{"compound": "amorphous MoO3 slab model of molybdenum native oxide with 4.1 OH/nm² compared to an amorphous SiO2 slab with 4.1 OH/nm²", "system": "initial uptake of MoOCl4 with no inhibitor, precursor at 10 Pa", "method": "transition-state theory on HSE06-D3(BJ)//r2SCAN+rVV10 (no better than guessing on published processes)", "remark": "r2SCAN+rVV10 missed its lab check on sticking probabilities; first steps on ideal surfaces, not a film's selectivity; one patch of a glass that a learned potential made; the limits are for a further step that takes 1 s or no time; the slab has a lower form; this approach missed its lab check on selectivity; uptake on oxidised Mo is rough", "lower limit of log10 of the uptake rate on oxidised Mo over that on SiO2 (250 °C)": -8.6, "lower limit of log10 of the uptake rate on oxidised Mo over that on SiO2 (400 °C)": -9.5, "lower limit of log10 of the uptake rate on oxidised Mo over that on SiO2 (550 °C)": -10.1, "upper limit of log10 of the uptake rate on oxidised Mo over that on SiO2 (250 °C)": -3.1, "upper limit of log10 of the uptake rate on oxidised Mo over that on SiO2 (400 °C)": -2.3, "upper limit of log10 of the uptake rate on oxidised Mo over that on SiO2 (550 °C)": -1.8}